First-principles data

monoclinic K₂RuF₂Cl₄ (space group C2/m), neutral ruthenium self-interstitial, calculated in a cell of 36 atoms | LC-ωPBE | calculated energy gap between occupied and unoccupied states 5.423 eV | net spin magnetic moment per cell 10 μ_B | maximum local spin moment 2.000 μ_B
InAl9Sb10 (space group P1), neutral Sb vacancy (site 3 of 10), 40-atom cell | HSE | calculated energy gap between occupied and unoccupied states 0.000 eV
Cu$_{2}$ZnSnS$_{4}$ (space group I$\bar{4}$2m, No. 121) | optB86b-vdW | calculated energy gap between occupied and unoccupied states 0.116 eV
MgCd$_{2}$Se$_{3}$ (space group Cm, No. 8), substitutional phosphorus impurity at the selenium site (P$_\text{Se}$) (site 2 of 6), 1/12 substitution | HSE | calculated energy gap between occupied and unoccupied states 0.000 eV
Si$_{2}$GeSn (space group P1, No. 1), neutral copper interstitial defect (Cu$_\text{i}$), periodic cell with 32 atoms | HSE | calculated energy gap between occupied and unoccupied states 0.000 eV
AgCuIn$_{2}$Se$_{4}$ (space group I$\bar{4}$2m, No. 121), substitutional antimony impurity at the selenium site (Sb$_\text{Se}$), 1/16 substitution | HSE | calculated energy gap between occupied and unoccupied states 0.000 eV
monoclinic Li₂GeZrSe₄ (space group P2/m), substitutional antimony on the selenium site (next to 1 Ge, 3 Li and 2 Zr), substituted fraction x = 1/16 | BLYP | calculated energy gap between occupied and unoccupied states 0.000 eV
Fr2AgAuCl6 (space group I4/mmm), neutral Ag interstitial, 30-atom cell | r²SCAN | calculated energy gap between occupied and unoccupied states 0.000 eV